Calculated properties

| Compound | Symmetry | Theory | Result |
|---|---|---|---|
| FeS2 | C2/m | r2SCAN meta-GGA | effective electron mass at 12° to the a direction 0.79 m₀; electron effective mass along the b axis 1.4 m₀; effective mass of electrons at an angle of 12° to the normal of the ab plane 3.9 m₀ |
| X2-Y2SiO5 | C2/c, No. 15 | r2SCAN meta-GGA | effective mass mn* for electrons 24° away from the c axis 0.58 m₀; electron effective mass along the b axis 0.67 m₀; CB effective mass me* at 24° from the a* direction 0.68 m₀ |
| Bi2CoMnO6 | C2/c, No. 15 | r2SCAN+U | effective mass mn* for electrons 26° away from the c axis 0.61 m₀; CB effective mass me* at 26° from the a* direction 0.65 m₀; electron effective mass along the b axis 0.68 m₀ |
| La4FeGa3O12 | P-1, No. 2 | r2SCAN+U | effective mass mn* for electrons 2° away from the c axis 25 m₀; electron effective mass along a direction 2° from [110] 30 m₀; me* along [1−10] 40 m₀ |